Simulation summary

BaCu2In (R-3m, #166) | r2SCAN | shear modulus 20.1 GPa | Young's modulus 53.1 GPa | Poisson ratio 0.32 | density 6.26 g/cm³ | hydrostatic bulk modulus 46.9 GPa | universal anisotropy index 1.9
TiVF6 (R-3) | r²SCAN+U | volume 13.8 Å³ per atom
LiSmGe2 (Pnma, #62) | r2SCAN | resistivity times mean free path along worst axis 44.1 ×10⁻¹⁶ Ω m²
PdPtIn (C2/m, #12) | r2SCAN | colour CIELAB (L*) 80 | colour CIELAB (a*) 0.00 | colour CIELAB (b*) 4 | colour CIELAB (C*) 4